hydroxylated α-Al₂O₃(0001), with 15.3 bridging OH per nm², reaction O-H* + GeF4 → O-GeF3* + HF (first ligand exchange), simulation box cross-sectional area: 1.37 nm2 by RPBE//r2SCAN+rVV10 (remark: not checked against measurements) => initial-state adsorption energy ΔE_ads (negative if energetically favourable) -0.22 eV, energy of the separated products relative to the separated reactants 0.27 eV, ΔE_rxn (separated reactants → separated products, best site found) 0.06 eV, reaction energy from isolated reactants to adsorbed products (before desorption) 0.04 eV, desorption energy E_des of the gaseous product 0.23 eV
(01-12) surface of InF₃, ligand transfer F* + SiCl(CH3)3 → Cl* + SiF(CH3)3, which hands Cl to a top In atom (originally bonded to 6 F), periodic surface cell, 1.17 nm² in area by RPBE//r2SCAN+rVV10 (remark: not checked against measurements) => initial-state adsorption energy E_ads (negative values indicate binding) 0.33 eV, net reaction energy including product desorption, relative to the separated reactants -0.56 eV, reaction energy from the separated reactants to the adsorbed products, before desorption -0.36 eV, desorption energy (E_des) of the gas-phase product -0.19 eV
otherwise clean (10-10)-oriented AlN surface, reaction Ga(C2H5)3(g) + NH2* → NH(Ga(C2H5)2)* + C2H6(g) (exchange with a surface group; the two bonds swap partners) at a surface Al atom, adjacent N-H group, surface supercell of 1.23 nm² by RPBE//r2SCAN+rVV10 (remark: not checked against measurements) => binding energy before reaction (negative if bound) -0.56 eV, overall reaction energy, from separated reactants to separated products -0.41 eV, reaction energy from separated reactants to adsorbed products, before desorption -0.23 eV, E_des of the gaseous product -0.18 eV
6-coordinate surface site on α-AlF₃(01-12), ligand transfer F* + Al(CH3)3 → CH3* + AlF(CH3)2, which hands CH3 to a top Al atom (originally bonded to 6 F; already with 1 CH3 in place of as many F), periodic surface cell, 1.92 nm² in area by HSE06-D3(BJ)//r2SCAN+rVV10 (remark: not checked against measurements) => initial-state adsorption energy E_ads (negative values indicate binding) -1.77 eV
otherwise H-terminated 4H-SiC(0001) with bilayer steps, reaction B(CH3)3(g) → B(CH3)2* + CH3* (dissociative adsorption; B(CH3)2 goes to the C atom and CH3 to the Si atom) at an atom of a step's edge and the lower terrace's nearest (bare C and bare Si), slab model with a 2.62 nm² lateral cell by r2SCAN+rVV10 (remark: not checked against measurements) => binding energy before reaction (negative if bound) -0.33 eV, reaction energy relative to the separated reactants -2.72 eV
hydroxylated α-cristobalite SiO₂(101) (single silanols, 4.9 OH/nm²), reaction O-Sn(NMe2)3* + N2H4 → O-Sn(NMe2)2(NHNH2)* + HNMe2 (co-reactant's ligand exchange; following O-H* + Sn(NMe2)4 → O-Sn(NMe2)3* + HNMe2; the grafted Sn is bonded to one O of the surface), simulation box cross-sectional area: 1.63 nm2 by HSE06-D3(BJ)//r2SCAN+rVV10 (remark: not checked against measurements) => initial-state adsorption energy ΔE_ads (negative if energetically favourable) -0.78 eV, energy of the separated products relative to the separated reactants -0.10 eV, ΔE_rxn (separated reactants → separated products, best site found) -0.20 eV, reaction energy from isolated reactants to adsorbed products (before desorption) -0.71 eV, desorption energy E_des of the gaseous product 0.61 eV
amorphous Si₃N₄ with 4.3 × 10¹⁴ F/cm² and 4.3 × 10¹⁴ NH/cm², etch step (*N)SiF3 + ClF3(g) → *N(ClF2) + SiF4(g) (ClF3 breaking the last Si-N back bond; once the site has reacted with 2 HF), initial d(Si-F) = 1.57, 1.58, 1.58 Å and d(Si-N) = 1.67 Å at the reacting Si, 1.67 Å bond broken, cell area 1.16 nm² by r2SCAN+rVV10 (remark: not checked against measurements; one patch of a glass that a learned potential made; one site of one small amorphous model; the surface is metastable, as it has a lower form) => binding energy of the reactant to the surface (negative if bound) -0.64 eV
non-crystalline Si₂N₂O with functional groups at areal densities of 1.7 nm⁻² (NH₂), 3.4 nm⁻² (OH) and 3.4 nm⁻² (NH), etch step (*NH)2(*O)SiF + H2O(g) → (*NH)2SiF(OH) + *OH (H2O breaking the Si-O back bond), starting coordination of the Si site: 1 F at 1.59 Å + 1 O at 1.64 Å + 2 N at 1.69, 1.71 Å, scissile bond 1.64 Å, A_cell = 1.18 nm² by r2SCAN+rVV10 (remark: not checked against measurements; one patch of a glass that a learned potential made; one site of one small amorphous model; the surface is metastable, as it has a lower form) => binding energy of the reactant to the surface (negative if bound) -0.59 eV